DFT results

| Formula | Case | Method | Remark | Base-10 logarithm of the reaction rate in s⁻¹ per unoccupied site, starting from the gaseous reactant at 1 Torr and 25 °C | Base-10 logarithm of the reaction rate in s⁻¹ per unoccupied site, starting from the gaseous reactant at 1 Torr and 250 °C | Base-10 logarithm of the reaction rate in s⁻¹ per unoccupied site, starting from the gaseous reactant at 1 Torr and 600 °C | Decadic logarithm of the barrier-crossing rate constant in s⁻¹ from the adsorbed state at 25 °C | Decadic logarithm of the barrier-crossing rate constant in s⁻¹ from the adsorbed state at 250 °C |
|---|---|---|---|---|---|---|---|---|
| Si(110), with one H on each top Si atom | etch step (*Si)(*SiH)SiF2 + HCl(g) → (*Si)SiClF2 + *SiH2 (HCl breaking the Si-Si chain bond; once the site has reacted with 1 HF), 1.25 nm² cell | transition-state theory on HSE06-D3(BJ)//r²SCAN+rVV10 with a ωB97M-V cluster correction | r2SCAN+rVV10 missed its lab check on barriers | -20.7 | -10.6 | -5.1 | -14.3 | -3.1 |